DFT results

Formula, Space group, System, Method, Remark, Result
monoclinic ZrO2, P21/c, "substitutional Sc impurity at the Zr site paired with an O vacancy defect (ScZr–VO), charge +1, on the O site with 3 Zr at 2.05 to 2.16 Å, atom: O with 2 Zr at 2.01 to 2.12 Å and 1 Sc at 2.14 Å, 2.1 Å from the defect", r2SCAN, -, ground-state partial charge on oxygen from Bader analysis -1.31 e; O Bader charge variation ΔQ with respect to the perfect lattice -0.01 e
amorphous Al2O3 with 7.2 OH groups/nm², -, "surface O atom (bonded to Al, and to W of the adsorbate; 0.5 Å below the adsorbate-free surface's top heavy atom) beside the adsorbed product of the step O-H* + WF6 → O-WF5* + HF, surface concentration Γ = 0.90 nm⁻²", r²SCAN on r²SCAN+rVV10 geometries, "one small patch, and a learned potential made the glass; the surface is metastable, as it has a lower form; the product may have lower forms", Bader effective charge of oxygen in the ground state -1.11 e; atoms-in-molecules (AIM) charge on O with the core vacancy present and its charge counted -0.70 e
bare amorphous HfO2, -, "O atom (bonded to H and C, and to Hf of the surface; donating an H bond to O) of intact adsorbed MeOH, coverage 0.84 per nm²", r²SCAN on r²SCAN+rVV10 geometries, "one small patch, and a learned potential made the glass; at best metastable, as a reacted form is lower", Bader effective charge of oxygen in the ground state -1.28 e; atoms-in-molecules (AIM) charge on O with the core vacancy present and its charge counted -0.79 e; adsorbate Bader electron gain in the core-hole state (overstates charge transfer) 0.22
tetragonal TiSrO3, I4/mcm, "substitutional Al impurity at the Ti site paired with a substitutional Nb impurity at the Ti site (AlTi–NbTi), charge 0, atom: O with 1 Al at 1.92 Å, 1 Nb at 1.96 Å and 4 Sr at 2.74 to 2.82 Å, 1.9 Å from the defect", r2SCAN, -, ground-state partial charge on oxygen from Bader analysis -1.41 e; O Bader charge variation ΔQ with respect to the perfect lattice -0.10 e
(2×1)-reconstructed Ge(100) surface with each dimer atom capped by one Cl, -, "O atom (in O4Ru; bonded to Ru, and to Ge of the surface; one of 2 alike) of reacted RuO4 (inserted into a surface bond), surface concentration Γ = 0.78 nm⁻²", r²SCAN on r²SCAN+rVV10 geometries, other products may be lower, Bader effective charge of oxygen in the ground state -1.01 e; peak-to-peak variation of the initial-state oxygen 1s shift among like atoms 0.16 eV
AlN, -, "substitutional O impurity at the N site paired with a substitutional Zn impurity at the Al site (ON–ZnAl), charge 0, atom: O with 3 Al at 1.87 to 1.88 Å and 1 Zn at 2.25 Å, part of the defect", r2SCAN, -, ground-state partial charge on oxygen from Bader analysis -1.68 e
(0001)-oriented hexagonal La2O3 with a hydroxylated surface carrying 10.0 OH sites per nm², -, "surface O atom (bonded to H and 2 La, and to Hf of the adsorbate; level with the adsorbate-free surface's top heavy atom) beside the adsorbed product of the step O-Hf(NMe2)3* + H2O → O-Hf(NMe2)2(OH)* + HNMe2 (earlier: Hf(NMe2)4 binds at O-H and loses NMe2 as HNMe2), surface concentration Γ = 0.83 nm⁻²", r²SCAN on r²SCAN+rVV10 geometries, "one of several forms of this termination; the surface is metastable, as it has a lower form; the product may have lower forms", Bader effective charge of oxygen in the ground state -1.37 e
bare wurtzite ZnO(10-10), -, "surface O atom (bonded to 2 Zn, and to Mo of the adsorbate; level with the adsorbate-free surface's top heavy atom) beside intact adsorbed MoF6, coverage 0.75 per nm²", r²SCAN on r²SCAN+rVV10 geometries, "at best metastable, as a reacted form is lower; a bond of the surface opens; less sure, as electrons probably drifted into a level that the hole pulls down", atoms-in-molecules (AIM) charge on O with the core vacancy present and its charge counted -0.70 e
HfZrO4, Pc, "Pt on Hf's site, polar orthorhombic phase, Hf and Zr in alternate (001) planes, charge -4", r2SCAN, -, Bader effective charge of an individual O atom at a distance of 3.1 Å from the defect center -1.27 e; Bader effective charge of an individual Hf atom at a distance of 3.2 Å from the defect center 2.55 e; Bader effective charge of an individual O atom at a distance of 3.2 Å from the defect center -1.32 e; Bader effective charge of an individual Zr atom at a distance of 3.3 Å from the defect center 2.58 e; Bader effective charge of an individual O atom at a distance of 3.5 Å from the defect center -1.34 e; Bader effective charge of an individual O atom at a distance of 3.6 Å from the defect center -1.34 e
0.5 ML O(3-fold hollow)/Mo(110)-(2×1), -, "O atom (in C9H21O3Ti; bonded to C and Ti; one of 2 alike) of reacted Ti(OiPr)4 (split into C9H21O3Ti (on Mo and O) and C3H7O (on Mo)), surface concentration Γ = 0.55 nm⁻²", r²SCAN on r²SCAN+rVV10 geometries, other products may be lower, Bader effective charge of oxygen in the ground state -1.11 e; atoms-in-molecules (AIM) charge on O with the core vacancy present and its charge counted -0.69 e; adsorbate Bader electron gain in the core-hole state (overstates charge transfer) 0.54; peak-to-peak variation of the initial-state oxygen 1s shift among like atoms 0.12 eV
clean GaAs(110), -, "O atom (bonded to H and C) of intact adsorbed HCOOH, surface concentration Γ = 0.74 nm⁻²", r²SCAN on r²SCAN+rVV10 geometries, -, Bader effective charge of oxygen in the ground state -1.19 e
(2×2)-O_fcc/Ir(111) at θ_O = 0.25, -, "O atom (in C4CrO4; bonded to C; one of 3 alike) of reacted Cr(CO)6 (split into C4CrO4 (on Ir), CO2 (with O from the slab, with no bond to the surface) and CO (on Ir)), surface concentration Γ = 0.98 nm⁻²", r²SCAN on r²SCAN+rVV10 geometries, other products may be lower, Bader effective charge of oxygen in the ground state -1.13 e; atoms-in-molecules (AIM) charge on O with the core vacancy present and its charge counted -0.71 e; adsorbate Bader electron gain in the core-hole state (overstates charge transfer) 0.81; peak-to-peak variation of the initial-state oxygen 1s shift among like atoms 0.30 eV
α-cristobalite SiO2(101) with 4.9 single silanols per nm², -, "surface O atom (bonded to Si, and to Ge of the adsorbate; 0.3 Å below the adsorbate-free surface's top heavy atom) beside the adsorbed product of the step O-GeCl3* + Sb(SiMe3)3 → O-GeCl2(Sb(SiMe3)2)* + SiMe3Cl (earlier: GeCl4 binds at O-H and loses Cl as HCl), coverage 0.61 per nm²", r²SCAN on r²SCAN+rVV10 geometries, the product may have lower forms, Bader effective charge of oxygen in the ground state -1.46 e
0.5 ML O(3-fold hollow)/W(110)-(2×1), -, "surface O atom (bonded to 3 W, and to Si of the adsorbate; 0.3 Å above the adsorbate-free surface's top heavy atom) beside the adsorbed product of the step SiMe3(NMe2) → SiMe3* + NMe2*, surface concentration Γ = 0.88 nm⁻²", r²SCAN on r²SCAN+rVV10 geometries, the product may have lower forms, Bader effective charge of oxygen in the ground state -1.44 e; atoms-in-molecules (AIM) charge on O with the core vacancy present and its charge counted -0.92 e
hydroxylated (010) surface of β-Ga2O3 with OH densities of 5.8 nm⁻² (terminal) and 5.8 nm⁻² (bridging), -, "O atom (bonded to C, and to Ga of the surface; accepting an H bond from O) of intact adsorbed HCOOH, surface concentration Γ = 0.73 nm⁻²", r²SCAN on r²SCAN+rVV10 geometries, "partly dissociated, with a bond stretched by over 18%; at best metastable, as a reacted form is lower", Bader effective charge of oxygen in the ground state -1.25 e; atoms-in-molecules (AIM) charge on O with the core vacancy present and its charge counted -0.73 e; adsorbate Bader electron gain in the core-hole state (overstates charge transfer) 0.19
cubic Sc2O3, -, "substitutional Al impurity at the Sc site paired with a substitutional Zr impurity at the Sc site (AlSc–ZrSc), charge state -1, on the Sc site with 6 O neighbors at 2.12 Å and the Sc site with 6 O neighbors at 2.08–2.16 Å", r2SCAN, -, Bader effective charge of an individual O atom at a distance of 3.2 Å from the defect center -1.39 e; Bader effective charge of an individual Sc atom at a distance of 3.2 Å from the defect center 1.91 e; q_Bader(O) averaged over 2 atoms 3.3 Å from the defect center -1.46 e; Bader effective charge of an individual O atom at a distance of 3.7 Å from the defect center -1.39 e; Bader effective charge of an individual Sc atom at a distance of 3.9 Å from the defect center 1.99 e; q_Bader(Sc) averaged over 2 atoms 4.2 Å from the defect center 2.06 e